Simulation summary

When O3-type NaCrS2 is calculated with hybrid DFT (HSE06), the computed band gap is 2.35 eV.
We ran the study of a defect in DD-RSH-CAM (with r2SCAN's lattice and size correction) on Mg substituting for Al in AlN and found that its defect's acceptor level by DD-RSH-CAM, above the valence-band top is 1.36 eV and its defect's deepest level by DD-RSH-CAM, from the nearer band edge is 1.36 eV.
When the (001) surface of Co2Ge (Pnma) is calculated with RPBE, the work function is 4.44 eV.
We ran r2SCAN+rVV10 on Bi2O2Se (I4/mmm) and found that its bulk modulus is 91 GPa.
When cubic N2O4(111) is calculated with r2SCAN+rVV10, the surface energy is 0.15 J/m².
When V2FeGe(101) (Ama2) is calculated with DFT (r2SCAN), the surface energy is 2.14 J/m².
We ran r2SCANh on Na2CrF4 (P2_1/c) (remark: the magnetic order is undecided) and found that its net moment is 0.57 μB per atom.
We ran DFT (r2SCAN) on a neutral N-site vacancy in HfZr4N6 (Cmcm) (at the N-rich extreme) and found that its defect formation energy is 3.31 eV.
We ran r2SCAN+rVV10 on Bi24WSb7Te48 (Cm) (remark: the magnetic order is undecided) and found that its net moment is 0.04 μB per atom.
We ran DFT (r2SCAN) on the (201) surface of YNiGe (Pnma) (no spin) and found that its surface energy is 1.45 J/m².
We ran the study of doping limits (r2SCAN, against HSE06's band edges) on Ag2ZnGeTe4 (I-4) and found that its n-type doping limit below the conduction-band bottom is 0.21 eV, its p-type doping limit above the valence-band top is -0.13 eV and its lower doping limit is -0.13 eV.
We ran DFT (r2SCAN) on Mg2ZrSn(104) (P4/nmm) and found that its work function is 3.96 eV.
We ran hybrid DFT (HSE06) on CaB2C4 (Amm2) and found that its computed least direct gap is 0.33 eV.
We ran DFT (r2SCAN) on Sc3Ni2Al4 (Cmcm) (remark: the magnetic order is undecided) and found that its net moment is 0.03 μB per atom.
When Na2UO4 (Pbam) is calculated with hybrid DFT (HSE06), the computed least direct gap is 3.87 eV.
We ran DFT (PBEsol) on LiLa2RuO6 (P21/c) and found that its computed least direct gap is 0.50 eV.
When the (110) surface of Zr54Os17 (Immm) is calculated with DFT (r2SCAN), the surface energy is 1.91 J/m².
When the (010) surface of IrZn16Sn15As24N8 (P1) is calculated with DFT (r2SCAN), the surface energy is 0.71 J/m².
When ScSn7O16 (Immm) is calculated with r2SCANh, the density is 6.50 g/cm³ and the energy above competing phases is 81 meV/atom.
We ran r2SCAN+rVV10 on CdZn4Se4S (Imm2) (remark: no self-trapped carrier was found) and found that its hole self-trapping energy is 0.00 eV.
We ran r2SCAN+rVV10 on CaZn2Si2(021) (C2/m) and found that its work function is 4.27 eV.
We ran DFT (r2SCAN) on TiCoB3 (Cmcm) and found that its net moment is 0.00 μB per atom.
When TmAgTe2 (P-42_1m) is calculated with r2SCAN+rVV10, the density is 7.76 g/cm³ and the energy above competing phases is 2 meV/atom. In the lab, it shows a density of 7.78 g/cm³ (tetragonal, AgGdTe2 type, X-ray).
We ran DFT (r2SCAN) on Ti2Ta3Mo4(10-10) (P-3m1) and found that its work function is 3.87 eV.